Simulation summary

Crystal  Space group  System  lab value  Method  Remark  Result
diamond cubic Si  Fd-3m  Zn on Si's site, net spin 1 μB at charge -1 and 0 μB at charge -2  Si (Fd-3m): defect level above the valence band 0.31 eV (for Zn, double acceptor), defect level below the conduction band 0.55 eV (for Zn, acceptor, second (upper) level, -/2-)  r2SCAN meta-GGA  this level is far from its measurements; this method missed its lab check  ε(−/2−) − Ev 0.46 eV; Ec − ε(−/2−) 0.31 eV
InAl7N8  Cm  Ca on In's site, an ordered alloy  -  DD-RSH-CAM  a lower state may be missing; this method missed its lab check  ε(2+/+) − Ev 0.45 eV; Ec − ε(2+/+) 4.77 eV; ε(+/0) − Ev 1.07 eV; Ec − ε(+/0) 4.16 eV; ε(0/−) − Ev 1.77 eV; Ec − ε(0/−) 3.45 eV
monoclinic hafnium dioxide  -  Li at the Hf position (LiHf), overall spin moment 1 μB when the defect charge is 0, 0 μB when it is -1  -  DD-r2SCAN  -  ε(0/−) − Ev 1.90 eV; Ec − ε(0/−) 4.68 eV
hafnium orthosilicate  I4_1/amd, #141  F at the O position (FO), ground-state structure at each charge state q  -  DD-r2SCAN  a doubtful state; not checked against measurements  ε(+/−) − Ev 6.44 eV; rate of change with pressure of ET − EV for the (+1/-1) level 12 meV/GPa; shift per unit pressure of the (+1/-1) trap depth measured from the conduction band edge, EC − ET 13 meV/GPa
4H-silicon carbide  P6_3mc, #186  Nb at the C position (NbC), lattice site of multiplicity 2 and Wyckoff letter a, bonded to 4 Si, bond lengths averaging 1.89 Å  -  r2SCAN with HSE06 band edges  less sure for a partly filled d or f shell; the host's gap may be too narrow  ε(2+/+) − Ev 1.42 eV; Ec − ε(2+/+) 1.72 eV
hexagonal gallium(III) nitride  -  Cu at the Ga position (CuGa), ground-state structure at each charge state q  -  r2SCAN meta-GGA  not checked against measurements  ε(0/−) − Ev 0.97 eV; rate of change with pressure of ET − EV for the (0/-1) level 6 meV/GPa; shift per unit pressure of the (0/-1) trap depth measured from the conduction band edge, EC − ET 29 meV/GPa
an extra Y atom in hydrogenated amorphous silicon carbonitride (SiCN:H) with 39% H  -  mean over cells' lowest sites  -  DD-PBE0 on r2SCAN geometries  not checked against measurements; the glass is a bond-switching model  ε(3+/+) − Ev 1.36 eV; ε(+/0) − Ev 4.10 eV
substitutional tungsten on the selenium sublattice of an unsupported 2H-WSe2 monolayer at 2% tensile biaxial strain  -  -  -  rev-vdW-DF2  such values missed their lab check  ε(0/−) − Ev 1.21 eV; Ec − ε(0/−) 0.16 eV; (0/-1) transition level referenced to vacuum -4.20 eV